DFT results

HSE predicts that ZnNaAs (P4/nmm, tetragonal) has an atomic volume of 20.5 A^3/atom.
GGA-PBE gives Ir2LuB (P6222, hexagonal) an atomic volume of 15.5 A^3/atom.
HSE predicts that PtRaI6 (R-3, rhombohedral) has a calculated smallest direct gap of 1.49 eV.
HSE predicts that LaBN2 (I4/mcm, tetragonal) has a net magnetic moment μ of 0.00 μB/atom.